Computed values

amorphous indium-zinc oxide (1:2 In:Zn), Zn atom (with a share of the trapped electrons; neighbours O at 1.98, 2.02 and 2.06 Å; nearest metal In at 2.71 Å; 1.79 Å from the defect) at an O vacancy with one H 3.9 Å away (charge -1; as H on metal; the missing O was bonded to 1 In and 3 Zn; the metals nearest to the vacant site are In at 1.7 Å, Zn at 1.8 Å, In at 2.4 Å, In at 2.5 Å and Zn at 3.2 Å) by LAK ΔSCF on r²SCAN geometries (remark: not checked against measurements; a learned potential made the glass; it may ionize in a larger cell; metals trap two of the electrons, and in HSE06 such forms are almost never as stable as charge +1; includes a lasting rearrangement of the glass; without the cell's charged background, about 0.2 eV higher per unit of positive charge) -> Zn 2p XPS binding energy shift vs. the mean over Zn atoms in the defect-free film 0.11 eV
a-InGaZnO (In:Ga:Zn = 5:1:6), Zn atom (with a share of the trapped electrons; neighbours O at 1.97, 2.01 and 2.16 Å; nearest metal In at 2.71 Å; 1.57 Å from the defect) at an O vacancy (charge 0; the missing O was bonded to 3 In and 1 Zn; nearest metals Zn at 1.6 Å, In at 2.1 Å, In at 2.3 Å, In at 2.8 Å and In at 2.9 Å) by HSE06 ΔSCF on r²SCAN geometries (remark: not checked against measurements; a learned potential made the glass) -> Zn 2p XPS binding energy shift vs. the mean over Zn atoms in the defect-free film 0.27 eV